DFT results

compound  system  functional  remark  result
CCHCC* fragmentation step giving CHC* + C2* on an Ru(10-15) slab  -  rev-vdW-DF2  this method missed its lab check  forward activation barrier from the adsorbed reactant 0.58 eV
BBr* → B* + Br* on Mo(110)  -  r2SCAN+rVV10//rev-vdW-DF2  the same calculation in rev-vdW-DF2 missed its lab check  forward activation barrier from the adsorbed reactant 0.04 eV
the reaction Rh(cod)* → Rh(cyclo[CH2CH2CHCHCH2CHCHCH])* + H* on Rh(211)  cod: 1,5-cyclooctadiene  optB88-vdW//rev-vdW-DF2  the same calculation in rev-vdW-DF2 missed its lab check  forward activation barrier from the adsorbed reactant 0.66 eV
splitting of adsorbed IrF into iridium and fluorine adatoms on the (111) face of iridium already covered with 7.8 oxygen atoms per square nanometer  simulation cell of 1.03 nm² in the surface plane  optB88-vdW//rev-vdW-DF2  the same calculation in rev-vdW-DF2 missed its lab check on clean surfaces' barriers; the barrier may be too high, as the path starts above the reactants' lowest state  forward activation barrier from the adsorbed reactant 0.88 eV; reverse barrier referenced to the products adsorbed separately 0.74 eV; transition-state energy relative to that on the clean surface, both referenced to the gas phase 0.55 eV